First-principles data

According to harmonic transition-state theory on optB88-vdW//rev-vdW-DF2, the elementary step I2_ads → 2 I_ads at the Si-terminated TaSi2(10-12) surface (remark: the same calculation in rev-vdW-DF2 missed its lab check on barriers; the surface itself rearranges; the saddle is mainly another motion than the bond's breaking) has a log₁₀(k_−1/s⁻¹), reverse step, per site with θ = 1 for each reacting adsorbate, T = 300 °C of -9.5.

At the harmonic transition-state theory on r2SCAN+rVV10//rev-vdW-DF2 level, the elementary step Al(CH3CH(CH2)CH3)2F* → Al(CH3CH(CH2)CH3)2* + F* over the Al–Rh-terminated (110) surface of RhAl (remark: the same calculation in rev-vdW-DF2 missed its lab check on barriers) shows a decadic logarithm of the forward rate coefficient in s⁻¹ at 200 °C of 4.1, a decadic logarithm of the forward rate coefficient in s⁻¹ at 300 °C of 5.8, a decadic logarithm of the forward rate coefficient in s⁻¹ at 400 °C of 6.9, a log₁₀(k_−1/s⁻¹), reverse step, per site with θ = 1 for each reacting adsorbate, T = 300 °C of 10.0 and a log10 γ at 300 °C, γ = reaction probability per gas-surface collision of 0.0.

According to DFT-r2SCAN, Au-site Be at the energy barrier top for 1/6[11-2] shear on (111) in gold (Au) in Fm-3m, cubic (remark: not checked against measurements; a lower structure may be missing) has an E_seg at the site nearest the fault plane, negative for binding of -0.037 eV and a Δγ per 1% of sites (dilute random solution estimate) of -4.2 mJ/m².

According to rev-vdW-DF2, the HCOOH + Cl → HCOO + HCl reaction with all species adsorbed on Ir(111) has a dTS(O-H), breaking bond of 1.24 angstrom, a r(H···Cl) of the newly forming bond in the transition structure of 1.54 angstrom, a transition-state imaginary-mode wavenumber with immobile slab atoms, sign dropped of 499 cm^-1, a net Bader charge on the adsorbate in the activated complex of -0.43 e and a zero-point energy correction to the forward activation energy of -0.13 eV.

At the HISS level, Re on Si's site in α-quartz SiO2 in P3221 (net spin 2 μB at charge +1 and 1 μB at charge 0) (remark: such values missed their lab check) shows an emission linewidth at 0 K for electron capture by the +1 charge state of 0.57 eV and an emission linewidth at 0 K for hole capture by the 0 charge state of 0.60 eV.

At the rev-vdW-DF2 level, atomic O adsorbed on Si-terminated NiSi2(111) shows a Bader net charge Q_ads of -1.35 e, a ΔΦ_ads at an area of 1.15 nm² per adsorbate of 0.73 eV and a highest-frequency harmonic mode of the adsorbate of 866 cm^-1.

At the G0W0 from r2SCAN + r2SCAN+rVV10 relaxation energies level, a phosphorus interstitial (P_{i}) in B3 aluminum antimonide (remark: a lower state may be missing; spin-orbit coupling matters here, and is left out; a charge may not be stable; not converged with the cell's size; not checked against measurements) shows a (1+/0) defect level above the top of the valence band of 0.76 eV and an acceptor ionization energy (0/1-) of 0.77 eV.

According to r2SCAN+rVV10, the etch step SOCl2(g) → Cl (on 3 Mo) + SOCl (near the surface, with no covalent bond to it) (SOCl2 breaking its S-Cl bond) on monolayer MoS2, with one top S in 16 missing (lateral cell size: 1.40 nm²) (remark: the path was followed in a higher electronic state; charges from the smooth valence density) has a Bader charge summed over all atoms from the incoming gas in the adsorbed-product configuration of -0.61 e.

According to optB88-vdW//rev-vdW-DF2, the SiF* + H* -> HF* + Si* step on the W(110) slab (remark: not checked against measurements) has an energy change of the surface reaction, each species adsorbed on its own of 1.94 eV.

At the DFT-PBEsol level, substitutional C on the Si site at the Σ3 (112)[1-10] symmetric tilt grain boundary in CoSi2 (fluorite structure) (1 solute atom per 1.04 nm²) (remark: not checked against measurements) shows a ΔE_seg for the lowest-energy segregation site, bulk CoSi2 substitutional reference (negative = attractive) of -0.85 eV.

At the DFT-r2SCAN level, a self-supporting film (orientation (100), thickness 0.77 nm) of nickel monosilicide (NiSi) in Pnma, orthorhombic (12-atomic-layer slab, Si-terminated on both sides, unrelaxed spacing of 0.87 Å to the subsurface Ni layer, ordered N adlayer (5.4 atoms/nm²) on the top surface, T = 300 K, transport along [010], projected onto atomic spheres) (remark: partly reconstructed from the ideal cut) shows a relative contribution of atomic layer 12 from the top (silicon) to the ballistic conductance of 4.6 %.

According to RPBE//rev-vdW-DF2, the HCOOH adsorbate on the Ru(0001) slab with a pre-existing adlayer of 1.9 Cp rings/nm² (periodic surface cell of 1.59 square nanometres) (remark: the same calculation in rev-vdW-DF2 missed its lab check on clean surfaces; the clean surface's cell may differ in width) has a change in adsorbate binding energy from the clean surface (positive = weakened, negative = strengthened) of 0.26 eV.

According to DFT-HSE06, a Si dangling bond (backed by three O) near the interface of SiO2 on Si(001) (3.1 Å into the amorphous SiO2 from interface 1, total charge 0, reaction: Si• + H2 → Si-H + H) (remark: one path at one site in one model; this method missed its lab check) has an Ea (forward) of 0.46 eV.

At the DFT-r2SCAN level, an O atom (bonded to 1 In, 1 Ga and 2 Zn; 3.64 Å from the defect) at interstitial H (charge -1; as H on metal; nearest metals Zn at 1.9 Å, In at 1.9 Å, In at 2.1 Å, In at 3.2 Å and In at 3.3 Å) in amorphous phase of In-Ga-Zn-O with 2:2:1 cation stoichiometry (remark: not checked against measurements; a learned potential made the glass; usually not the lowest form at this charge; without the cell's charged background, about 0.2 eV higher per unit of positive charge; with the core hole its sign may differ) shows a ΔEB(O 1s, initial state) with respect to the pristine-film O average of -0.06 eV and an initial-state chemical shift of the O 1s XPS binding energy from the same atom's defect-free value of 0.19 eV.

At the r2SCAN+rVV10 level, O2 on rutile SnO2(110) with a fluorinated surface of 4.7 terminal and 4.7 bridging F per nm² (coverage 0.78 × 10¹⁴ cm⁻², molecular state) (remark: the gap nearly closes, so it's sensitive to the cell and method) shows a nearest nonbonded approach of adsorbate O to surface Sn of 3.67 angstrom and a maximum adsorption-induced O–O bond length change of -0.004 angstrom.

At the HSE06 on r2SCAN+rVV10 geometries level, the P21/c monoclinic phase of ZrO2 with Si dopants occupying 6.25% of cation sites (lattice-matched to the polar phase's (001) plane under -2% biaxial strain, own minimum-energy orientation, cation disorder from a single Zr30Si2O64 SQS) (remark: not checked against measurements; the monoclinic phase is strongly distorted) shows a relative energy with respect to the ferroelectric Pca2_1 film of -54.0 meV per formula unit.

At the transition-state theory on HSE06-D3(BJ)//r2SCAN+rVV10 level, the reaction [C4H9S]* + Ru(tmm)(CO)3 → [C4H9S]Ru(tmm)(CO)2* + CO (Ru(tmm)(CO)3 = tricarbonyl(trimethylenemethane)ruthenium) at a full inhibitor layer of butanethiol (bound by BuSH + OH* → C4H9S* + H2O; 3.1 per nm²) on amorphous Ta2O5 with 4.7 OH per nm² (1.27 nm² cell, gas at 10 Pa) (remark: not checked against measurements; an unconfirmed saddle; one patch of a glass that a learned potential made; the slab has a lower form; with estimated vibrations) shows a log10 of the rate constant from the adsorbed state in s⁻¹ at 250 °C of -5.8.

At the r2SCAN-D4/SMD//B3LYP-D4 with no outer waters level, the aqueous-phase ligand exchange equilibrium [Ga(H2O)6]³⁺ + C3H4N2 ⇄ [Ga(C3H4N2)(H2O)5]³⁺ + H2O (ligand, in any protonation state: pyrazole) (remark: the same calculation in ωB97M-V/SMD missed its lab check; the method's mean absolute error on like measurements is 8.8 log units) shows a log K for binding at 25 °C of 3.1.

At the HSE06 on r2SCAN geometries level, an O atom (bonded to 2 In and 2 Zn; 3.93 Å from the defect) at an O vacancy (charge +2; the missing O was bonded to 2 Ga and 1 Zn; nearest metals Zn at 1.6 Å, Ga at 2.3 Å, Ga at 2.3 Å, Ga at 2.6 Å and Ga at 3.2 Å) in amorphous form of InGaZnO4 (remark: such values missed their lab check; a learned potential made the glass) shows a nuclear quadrupole coupling constant C_Q of ¹⁷O of 3.39 MHz.

At the transition-state theory on CCSD(T)//PBE0-D3(BJ) level, the gas-phase reaction HfCl3(OEt) → HfHCl3 + MeCHO (remark: not checked against measurements; the saddle lies below the separated products) shows a log10(k∞/s⁻¹) at 200 °C of -12.2, a log10(k∞/s⁻¹) at 300 °C of -7.4 and a log10(k∞/s⁻¹) at 400 °C of -4.2.

At the HSE06+D3(BJ)//r2SCAN+rVV10 level, a 2-atom Au cluster on bare AlN(10-10) (lowest form found, unreacted with the surface) (remark: the same calculation in r2SCAN+rVV10 missed its lab check) shows an Eb = [n E_adatom/slab − E_cluster/slab − (n − 1) E_slab]/n of 0.65 eV, a reaction energy for cluster(N) → cluster(N−1) + isolated adatom, all adsorbed of 1.30 eV and a cohesive energy per atom of the adsorbed cluster, including its bonding to the surface, vs. free atoms (positive = bound) of 2.84 eV.

At the ωB97M-V//PBE0-D3(BJ) level, the gas-phase reaction Ta(NtBu)Me3 → Ta(NtBu)Me2 + Me shows a ΔH_diss(298 K) of the bond of 341.7 kJ/mol, a ΔG (298 K, 1 bar) of 293 kJ/mol, a ΔG (500 K, 1 bar) of 258 kJ/mol and a ΔG (700 K, 1 bar) of 224 kJ/mol.

According to ωB97X-D3(BJ), gaseous NiHBr⁻ (doublet, anion of: bromohydridonickel) has a q_Hirshfeld(Ni) of -0.24 e, a q_Hirshfeld(H) of -0.24 e, a q_Hirshfeld(Br) of -0.52 e, a Hirshfeld Nα − Nβ for the Ni atom of 1.01, a Hirshfeld Nα − Nβ for the H atom of -0.01 and a Hirshfeld Nα − Nβ for the Br atom of 0.00.

According to r2SCAN+rVV10, polar Pca2₁ orthorhombic Hf0.75Zr0.25O2 (unstressed, disorder represented by a single Hf24Zr8O64 quasirandom cell) has an average Z*_Born(Hf) of 5.23 e, an average Z*_Born(Zr) of 5.31 e and an average Z*_Born(O) of -2.62 e.